## strontium zinc oxide SrZn2O3 (Immm)
PBEsol, with HSE06's band energies results
μp along the axis of maximum hole mobility, from full matrix elements: 31 cm² V⁻¹ s⁻¹
magnitude of the Seebeck coefficient at a hole concentration of 10¹⁸ cm⁻³ in that model: 600 μV K⁻¹
hole density-of-states effective mass (HSE06 bands): 3.23 m0
electron mobility weighted by the density-of-states effective mass to the power 3/2: 22 cm² V⁻¹ s⁻¹
weighted hole mobility μ(m*_DOS/me)^(3/2): 80 cm² V⁻¹ s⁻¹
ambipolar mobility: 25.3 cm² V⁻¹ s⁻¹

## Mg2CdSe3 (Cmc21), carriers: holes
PBEsol, with HSE06's band energies results
μp along the axis of maximum hole mobility, from full matrix elements: 21 cm² V⁻¹ s⁻¹
weighted hole mobility μ(m*_DOS/me)^(3/2): 46 cm² V⁻¹ s⁻¹
hole transport relaxation time τh: 15 fs
magnitude of the Seebeck coefficient at a hole concentration of 10¹⁸ cm⁻³ in that model: 530 μV K⁻¹
relative contribution of acoustic modes to the resistivity of holes, to the nearest 5%: 10 %
hole density-of-states effective mass (HSE06 bands): 1.74 m0

## magnesium sulfide MgS (F-43m), carriers: both
PBEsol, with HSE06's band energies results
μp along the axis of maximum hole mobility, from full matrix elements: 8 cm² V⁻¹ s⁻¹
weighted hole mobility μ(m*_DOS/me)^(3/2): 56 cm² V⁻¹ s⁻¹
hole transport relaxation time τh: 9 fs
magnitude of the Seebeck coefficient at a hole concentration of 10¹⁸ cm⁻³ in that model: 620 μV K⁻¹
relative contribution of acoustic modes to the resistivity of holes, to the nearest 5%: 30 %
hole density-of-states effective mass (HSE06 bands): 3.53 m0